Within transition-state theory on HSE06-D3(BJ)//r2SCAN+rVV10, the reaction O-H* + HfCl4 → O-HfCl3* + HCl at a full inhibitor layer of pivalic acid (bound by tBuCOOH + OH* → C5H9O2* + H2O; 3.3 per nm²) on amorphous HfO2 with 6.7 OH/nm² (1.19 nm² cell, gas at 10 Pa) (remark: not checked against measurements; one patch of a glass that a learned potential made; the inhibitors move aside, over an unknown barrier; with estimated vibrations) is found to have a k_B T² d ln k_des/dT for the gaseous product at 250 °C of 0.73 eV and a decadic logarithm of the rate constant for release of the gaseous product from the surface in s⁻¹ at 250 °C of 7.2.
The reaction Hf(NMe2)4 → C8H23HfN4* + H* (by C-H scission; Hf(NMe2)4 = tetrakis(dimethylamido)hafnium) at a full inhibitor layer of acetone (bound by acetone → C3H5O* + ½ H2; 4.7 per nm²), less one molecule per cell, on bare tungsten(110) (1.48 nm² cell) was studied in r2SCAN+rVV10, where its r‡(C–H) for the reacting atoms equals 1.64 Å, its r‡(H–W) for the reacting atoms equals 1.82 Å and its r‡(C–W) for the reacting atoms equals 2.60 Å.
The reaction O-H* + Hf(NMe2)4 → O-Hf(NMe2)3* + HNMe2 (Hf(NMe2)4 = tetrakis(dimethylamido)hafnium) at a full inhibitor layer of bis(dimethylamino)dimethylsilane (bound by SiMe2(NMe2)2 + H* → SiC4H12N* + C2H7N; 2.8 per nm²) on native oxide of Co metal (wurtzite CoO(0001) model, 5.7 bridging OH groups per nm²) (1.40 nm² cell, gas at 10 Pa) was studied in transition-state theory on HSE06-D3(BJ)//r2SCAN+rVV10 (remark: not checked against measurements; from a constrained structure, not a true saddle; the final products' energy is unknown; with estimated vibrations), where its log₁₀ of the net reaction rate per surface site (s⁻¹) at 150 °C, side reactions ignored equals -67.5, its log₁₀ of the net reaction rate per surface site (s⁻¹) at 250 °C, side reactions ignored equals -55.7 and its log₁₀ of the net reaction rate per surface site (s⁻¹) at 350 °C, side reactions ignored equals -47.6.
Within transition-state theory on r2SCAN+rVV10, the reaction HfCl4 → HfCl4 (which only trades Cl with the surface, and is left with no bond to it) on Cu(100) bearing 0.5 ML of fourfold-hollow Cl in a centred (2×2) arrangement (1.01 nm² cell, gas at 10 Pa) (remark: this method missed its lab check on sticking probabilities) is found to have an Arrhenius activation energy at 250 °C, relative to the adsorbed state of 1.07 eV, a log10 of the attempt frequency for reaction from the adsorbed state in s⁻¹ at 250 °C of 11.4, a log10 of the rate constant from the adsorbed state in s⁻¹ at 250 °C of 1.1 and a log10 of the one-way (forward) rate per site in s⁻¹ at 250 °C, with no reverse reaction of -7.6.
Within HSE06-D3(BJ)//r2SCAN+rVV10, the reaction O-H* + Ru(dmpd)2 → O-Ru(dmpd)* + Hdmpd (Ru(dmpd)2 = bis(2,4-dimethylpentadienyl)ruthenium) on amorphous Al2O3 with 7.2 OH/nm² (2.22 nm² cell) (remark: r2SCAN+rVV10 missed its lab check on barriers; a lower path may exist; one patch of a glass that a learned potential made; the saddle may be that of another motion; the slab has a lower form) is found to have an E_TS − E_IS, with the adsorbed state as initial state (IS) of 1.44 eV and a transition-state level, with the zero of energy at the separated reactants of 0.15 eV.
The reaction Ru(EtCp)(NC4H4) → Ru(EtCp)* + NC4H4* (Ru(EtCp)(NC4H4) = (ethylcyclopentadienyl)(pyrrolyl)ruthenium) on clean TiN(100) (1.16 nm² cell) was studied in r2SCAN+rVV10 (remark: not checked against measurements), where its energy change from isolated reactants to adsorbed products, surface annealed equals -2.56 eV.
Within optB88-vdW//r2SCAN+rVV10, the reaction Hf(MeCp)2Me2 → Hf(MeCp)2Me* + Me* (Hf(MeCp)2Me2 = dimethylbis(methylcyclopentadienyl)hafnium) on bare ruthenium(0001) (1.57 nm² cell) (remark: r2SCAN+rVV10 missed its lab check on barriers; a higher saddle may lie on the way; a lower path may exist) is found to have a transition-state level, with the zero of energy at the separated reactants of -1.82 eV.
The reaction [C4H9S]* + MoCl5 → Cl* + [C4H9S]MoCl4 at a full inhibitor layer of butanethiol (bound by BuSH → C4H9S* + ½ H2; 6.5 per nm²) on clean NiAl(110) (0.92 nm² cell) was studied in rev-vdW-DF2//r2SCAN+rVV10 (remark: not checked against measurements; an inhibitor lifts off the surface, over an unknown barrier; from a constrained structure, not a true saddle; includes a rearrangement of the surface; the top is only an upper limit; the top may be a constrained point on the way into the layer), where its transition-state level, with the zero of energy at the separated reactants equals 1.27 eV.
Within transition-state theory on rev-vdW-DF2//r2SCAN+rVV10, the reaction Al(iBu)3 → Al(iBu)2* + iBu* (Al(iBu)3 = triisobutylaluminium) at a full inhibitor layer of aniline (bound by aniline → C6H6N* + ½ H2; 2.6 per nm²), less one molecule per cell, on bare molybdenum(110) (1.54 nm² cell, gas at 10 Pa) (remark: not checked against measurements; with estimated vibrations) is found to have an Arrhenius activation energy at 250 °C, relative to the adsorbed state of 0.29 eV, a log10 of the rate constant from the adsorbed state in s⁻¹ at 250 °C of 9.1, a log10(k_−1/s⁻¹) for the reverse step at 250 °C of 8.0 and a log10 of the one-way (forward) rate per site in s⁻¹ at 250 °C, with no reverse reaction of 4.2.
Within r2SCAN+rVV10, the reaction C2H5O* → C2H4O + H* at a full inhibitor layer of ethanol (bound by EtOH → C2H5O* + H*; 5.1 per nm²) on bare TiSi2(001) in the C54 phase (1.57 nm² cell) (remark: this method missed its lab check on layers' densities and losses; the slab has a lower form) is found to have a ΔE_r (products adsorbed on the surface) of 1.56 eV, a reaction energy including product desorption of 2.40 eV and a reaction energy for desorption of the gaseous product of 0.83 eV.
Within optB88-vdW//r2SCAN+rVV10, the reaction Ru(EtCp)2 → C14H17Ru* + H* (by C-H scission; Ru(EtCp)2 = bis(ethylcyclopentadienyl)ruthenium) at a full inhibitor layer of (dimethylamino)trimethylsilane (bound by SiMe3(NMe2) → SiC5H14N* + ½ H2; 2.0 per nm²), less one molecule per cell, on bare rhodium(111) (0.99 nm² cell) (remark: not checked against measurements; crowded by its periodic images; its electronic state is in doubt; r2SCAN+rVV10's magnetism here may be an artefact) is found to have an E_TS − E_IS, with the adsorbed state as initial state (IS) of 0.87 eV.
MoCl5 adsorbed on Si(100)-(2×1), with one NH2 and one H on each dimer, and every NH2 on the same side of the row (1.18 nm² cell) was studied in HSE06-D3(BJ)//r2SCAN+rVV10 (remark: not checked against measurements; includes a rearrangement of the surface; the adsorbed molecule has a nearly broken bond), where its molecular ΔE_ads (negative for binding) equals -3.11 eV.
H2 adsorbed on hydroxylated monoclinic ZrO2(-111), with 4.5 bridging OH per nm², carrying the product of O-H* + Ru(EtCp)(dmpd) → O-Ru(EtCp)* + Hdmpd (1.33 nm² cell) was studied in rev-vdW-DF2//r2SCAN+rVV10 (remark: not checked against measurements; includes a rearrangement of the surface), where its molecular ΔE_ads (negative for binding) equals 0.01 eV.
Within transition-state theory on r2SCAN+rVV10, the reaction O-H* + Hf(NMe2)4 → O-Hf(NMe2)3* + HNMe2 (Hf(NMe2)4 = tetrakis(dimethylamido)hafnium) at a full inhibitor layer of (dimethylamino)trimethylsilane (bound by SiMe3(NMe2) + H* → SiC3H9* + C2H7N; 3.3 per nm²), less one molecule per cell, on Si0.5Ge0.5(100) surface with each dimer's Si bearing OH and its Ge bearing H, on alternate sides of the dimer row (1.22 nm² cell, gas at 10 Pa) (remark: not checked against measurements; from a constrained structure, not a true saddle; one random arrangement of the alloy; with estimated vibrations) is found to have a log₁₀ of the net reaction rate per surface site (s⁻¹) at 150 °C, side reactions ignored of -0.8, a log₁₀ of the net reaction rate per surface site (s⁻¹) at 250 °C, side reactions ignored of -1.9 and a log₁₀ of the net reaction rate per surface site (s⁻¹) at 350 °C, side reactions ignored of -2.6.
Within transition-state theory on rev-vdW-DF2//r2SCAN+rVV10, the reaction Ru(EtCp)(NC4H4) → Ru(NC4H4)* + EtCp* (Ru(EtCp)(NC4H4) = (ethylcyclopentadienyl)(pyrrolyl)ruthenium) on bare platinum(111) (1.07 nm² cell, gas at 10 Pa) (remark: this method missed its lab check on sticking probabilities; a lower, reacted state exists; crowded by its periodic images; its electronic state is in doubt; with estimated vibrations) is found to have a log10 of the rate constant from the adsorbed state in s⁻¹ at 250 °C of 4.4.
Within r2SCAN+rVV10, the reaction [C2H3O2]* + HfCl4 → Cl* + [C2H3O2]HfCl3* at a full inhibitor layer of acetic acid (bound by AcOH → C2H3O2* + ½ H2; 5.2 per nm²) on bare cubic TaN(100), distorted (1.54 nm² cell) (remark: not checked against measurements; the ideal slab's distortion is peculiar to this cell) is found to have a transition-state level, with the zero of energy at the separated reactants of 0.46 eV.
Within rev-vdW-DF2//r2SCAN+rVV10, the reaction AlMe3 → C3H8Al* + H* (by C-H scission; AlMe3 = trimethylaluminium) on disordered RuO2 layer on Ru(0001), with 3.8 OH per nm² (a model of ruthenium's native oxide) (1.57 nm² cell) (remark: not checked against measurements; a structure isn't fully relaxed; its electronic state is in doubt; one patch of a glass that a learned potential made; other bonds change too; the reference surface relaxed to a lower form) is found to have a ΔE_rxn (separated reactants → adsorbed products) of -1.53 eV.
The reaction Mo(CO)2(NO)* + H2 → Mo(CO)(NO)(H2)* + CO on amorphous SiO2 with 4.1 OH per nm², carrying the product of O-H* + Mo(MeCp)(CO)2(NO) → O-Mo(CO)2(NO)* + MeCpH (1.45 nm² cell, gas at 10 Pa) was studied in transition-state theory on ωB97M-V//r2SCAN+rVV10 (remark: not checked against measurements; one patch of a glass that a learned potential made; the saddle may be that of another motion; the slab has a lower form), where its Arrhenius activation energy at 250 °C, relative to the adsorbed state equals 1.18 eV, its log10 of the rate constant from the adsorbed state in s⁻¹ at 250 °C equals 1.8, its log10(k_−1/s⁻¹) for the reverse step at 250 °C equals 12.0 and its lg of the reactive collision probability at the surface at 250 °C equals -10.8.
Within r2SCAN+rVV10, dicarbonyl(cyclopentadienyl)cobalt adsorbed on a full inhibitor layer of acetylacetone (enol) (bound by Hacac → C5H7O2* + ½ H2; 2.7 per nm²) on bare Co(0001) (1.47 nm² cell) is found to have a shortest cobalt–hydrogen distance, from the molecule to an inhibitor of 3.09 Å, a Δz of the precursor's Co from the undisturbed layer's top heavy atom, positive above it of 2.9 Å and a net QTAIM (Bader) charge of the adsorbed species of 0.00 e.
The reaction Ru(chd)(CO)2* + H2 → Ru(chd)(CO)2(H2) (which leaves the surface) on Ru(chd)(CO)2*-decorated amorphous Ta2O5 (4.7 OH per nm²), made by Ru(chd)(CO)3 → Ru(chd)(CO)2* + CO (1.27 nm² cell) was studied in r2SCAN+rVV10 (remark: one patch of a glass that a learned potential made; the precursor's own reaction is doubtful; the saddle may be that of another motion; the slab has a lower form), where its d_TS(Ru–H) of the bond formed in the reaction equals 2.90 Å, its d_TS(Ru–O) of the bond cleaved in the reaction equals 3.02 Å, its minimum possible magnitude of the transition state's imaginary frequency equals 134 cm-1 and its zero-point energy correction to the transition-state energy relative to the separated reactants equals 0.04 eV.
The reaction O-[C3H9Si]* + MoCl5 → O-MoCl4* + [C3H9Si]Cl at a full inhibitor layer of (dimethylamino)trimethylsilane (bound by SiMe3(NMe2) + H* → SiC3H9* + C2H7N; 2.3 per nm²), less one molecule per cell, on hydroxylated rutile SnO2(110), with 4.7 terminal OH and 4.7 bridging OH per nm² (1.29 nm² cell) was studied in r2SCAN+rVV10 (remark: an unconfirmed saddle; sensitive to the slab's thickness), where its r‡(Si–Cl) for the reacting atoms equals 2.22 Å, its r‡(Mo–O) for the reacting atoms equals 2.72 Å, its r‡(Si–O) for the reacting atoms equals 1.97 Å and its r‡(Mo–Cl) for the reacting atoms equals 2.46 Å.
Within r2SCAN+rVV10, the reaction Ru(acac)(CO)2* + H2 → RuH(CO)2* + Hacac on β-Si3N4(0001) with 6.0 OH and 6.0 NH per nm², carrying the product of O-H* + Ru(acac)2(CO)2 → O-Ru(acac)(CO)2* + Hacac (1.50 nm² cell) (remark: the precursor's own reaction is doubtful; the slab has a lower form) is found to have a Bader atomic charge of the Ru atom taking part in the reaction, at the transition state of 1.22 e.